First-principles data

| Compound | Space group | System | Theory | Remark | Result |
|---|---|---|---|---|---|
| Ru | P63/mmc | adsorbed atomic Cl on the (0001) surface, unreconstructed, with the A step (close-packed, with a square microfacet), on the vicinal (01-19) surface with terraces 10.5 Å wide on average, between A and B steps in turn, one Cl per 8.1 Å of step | PBEsol | not checked against measurements | terrace-to-step segregation energy (lowest-energy site on each, positive for enrichment at steps) 0.25 eV; change in step energy per unit length on moving Cl from the terrace to the step -31 meV/Å; log₁₀ of the step/terrace Boltzmann population ratio per site at 25 °C (lowest-energy site of each, dilute limit) 4.2; log₁₀ of the step/terrace Boltzmann population ratio per site at 200 °C (lowest-energy site of each, dilute limit) 2.6; log₁₀ of the step/terrace Boltzmann population ratio per site at 400 °C (lowest-energy site of each, dilute limit) 1.8 |
| fourth transition state in the aqueous cleavage of the Si-N bond of Si(NH2)F2-NHSiH3 (a cluster model of silicon nitride) by HF | - | 3 further explicit waters, etchant at 1 mol/L, associative path; at this point: Si-N breaks | B3LYP-D4/C-PCM | - | interatomic distance r(Si-N) for the bond to the departing group 3.139 Å; imaginary-mode frequency νi (magnitude) 67 1/cm |
| ferroelectric lithium metaniobate | R3c | boron substituting for oxygen (BO) | DD-RSH-CAM | - | (+3/+2) CTL above the VBM 5.07 eV; (+3/+2) CTL below the CBM 1.22 eV; (+2/−1) CTL above the VBM 5.26 eV; (+2/−1) CTL below the CBM 1.03 eV; (−1/−3) CTL above the VBM 5.56 eV; (−1/−3) CTL below the CBM 0.73 eV |
| wurtzite-type Al0.75Sc0.25N with indium substituted on 8.33% of the cation sites | - | fully relaxed Al32Sc12In4N48 supercell, one special quasi-random structure | LDA | the same calculation in r2SCAN+rVV10 missed its lab check | electromechanical coupling factor kt² 16.0 % |
| an isolated pair of neutral Cu and Ge atoms | - | lowest electronic state found, spin-unrestricted | scalar-relativistic Hartree-Fock | unlike r2SCAN's | net number of unpaired electrons at 1.5 Å 3; net number of unpaired electrons at 1.6 Å 3; net number of unpaired electrons at 1.8 Å 3; net number of unpaired electrons at 2 Å 3 |
| Al0.25Ga0.75N (0001) face covered with adsorbed hydrogen | - | reaction Mg(C5H5)2(g) + H* → MgC5H5* + C5H6(g) (exchange with a surface group; the molecule's C atom bonds to the surface group's H atom, and the rest of the molecule stays on the surface) at a surface Ga atom, H-covered to 0.75 monolayer, 1.04 nm² periodic surface cell | HSE06-D3(BJ)//r2SCAN+rVV10 | not checked against measurements; a higher saddle may lie on the way; a lower path may exist; crowded by its periodic images; one random arrangement of the alloy; other bonds change too | ΔE‡ (from the start of the path) 1.08 eV; energy of the transition state above the separated reactants -0.37 eV; reverse activation energy from the adsorbed products 0.20 eV |
| halite-type Al0.67Sc0.33N with lanthanum replacing 16.7% of the host cations | - | fully relaxed Al24Sc16La8N48 supercell, one special quasi-random structure | PBEsol | the same calculation in r2SCAN+rVV10 missed its lab check | total energy relative to the wurtzite structure 137.4 meV per formula unit |
| rhombohedral perovskite lanthanum aluminium oxide | - | fluorine interstitial migration, path: the lowest for long-range travel, charge -1 | PBEsol | rough, as the host's stress is far from linear; a rival form or path lies close; depends on the cell's size; not checked against measurements | migration volume (positive if pressure raises the barrier) 5.3 Å3; dE_m/dε for in-plane biaxial strain, (001) plane (ε > 0 in tension) -431 meV/%; minimum strain derivative of the migration barrier over orientations, uniaxial stress along [100] (tensile strain positive) -181 meV/%; maximum strain derivative of the migration barrier over orientations, uniaxial stress along [100] (tensile strain positive) 95 meV/% |